Computed values

thermal ALD of NiSi2 on Si-terminated NiSi2(111) using Ni(Me-amd)2 followed by SiHCl3 and then H2, doses: 10 Pa for 2 s then 100 Pa for 10 s then 100 Pa for 10 s, with 5 s purges, Me-amd: N,N'-dimethylacetamidinate | a mean-field microkinetic model on r2SCAN+rVV10//rev-vdW-DF2 (worse than guessing on published processes) (remark: this model missed its lab check; growth from the precursor alone may be false; the precursor already loosens a ligand as it lands; the model has no sink for the precursor's carbon, so any that stays limits growth; saturation is unsure, as dense layers rebuild the surface; no growth of NiSi2, with solid C favoured; that may be false, as this functional puts deposition too far uphill; not yet steady) | net Ni gain per ALD cycle at a substrate temperature of 200 °C 0.025 atoms/nm² | net Si gain per ALD cycle at a substrate temperature of 200 °C 0.012 atoms/nm²
thermal ALD of Ni2Si on Ni-terminated δ-Ni2Si(100) (axes b < a < c) from Ni(iPr-dad)2, then SiH4, doses: 10 Pa for 2 s then 100 Pa for 10 s, with 5 s purges, iPr-dad: 1,4-diisopropyl-1,4-diazabutadiene | a mean-field microkinetic model on RPBE//rev-vdW-DF2 (worse than guessing on published processes) (remark: this model missed its lab check; growth from the precursor alone may be false; the model has no sink for the precursor's carbon, so any that stays limits growth; saturation is unsure, as dense layers rebuild the surface; no growth of Ni2Si; that may be false, as this functional puts deposition too far uphill) | net Ni gain per ALD cycle at a substrate temperature of 100 °C 0.00 atoms/nm² | net Si gain per ALD cycle at a substrate temperature of 100 °C 0.00 atoms/nm² | net Ni gain per ALD cycle at a substrate temperature of 200 °C 0.00 atoms/nm² | net Si gain per ALD cycle at a substrate temperature of 200 °C 0.00 atoms/nm² | net Ni gain per ALD cycle at a substrate temperature of 300 °C 0.00 atoms/nm² | net Si gain per ALD cycle at a substrate temperature of 300 °C 0.00 atoms/nm²